DFT results

Task: estimate the DD-RSH-CAM result for K on Ti's site in anatase TiO2 (I41/amd) (remark: this charge state isn't settled).
Answer: distance from the K atom to its nearest neighbour, O (charge -3) 2.24 Å and displacement of the K atom from the lattice site (charge -3) 0.01 Å

Task: estimate the DD-RSH-CAM result for potassium substituting for zirconium (KZr) in ZrO2 (Pca2_1) (remark: this charge state isn't settled).
Answer: distance from the K atom to its nearest neighbour, O (charge +3) 2.41 Å, displacement of the K atom from the lattice site (charge +3) 0.62 Å, distance from the K atom to its nearest neighbour, O (charge 0) 2.41 Å, displacement of the K atom from the lattice site (charge 0) 0.39 Å, distance from the K atom to its nearest neighbour, O (charge -1) 2.41 Å and displacement of the K atom from the lattice site (charge -1) 0.36 Å

Task: estimate the r2SCAN meta-GGA result for potassium in an interstitial position (K_i) in alpha-Ga2O3 (R-3c).
Answer: distance from the K atom to its nearest neighbour, O (charge +1) 2.25 Å

Task: estimate the HSE06 hybrid DFT result for potassium substituting for aluminum (KAl) in sapphire (Al2O3) (remark: this charge state isn't settled).
Answer: distance from the K atom to its nearest neighbour, O (charge -2) 2.14 Å and displacement of the K atom from the lattice site (charge -2) 0.48 Å